Computed values

Calculations on the SrO-terminated, hydroxylated and reconstructed tetragonal SrTiO3(001) surface with two-Sr-bridging OH and lattice OH, after exchanging 5.0 OH per nm² for F (1.21 nm² cell) with r²SCAN+rVV10 (remark: from a provisional projection) yield a mean ICOHP of the intact back bonds to O before the modification (surface Ti bonded to 1 F of the added atoms) of -4.83 eV and a mean ICOHP of the intact back bonds to O after the modification (surface Ti bonded to 1 F of the added atoms) of -4.94 eV.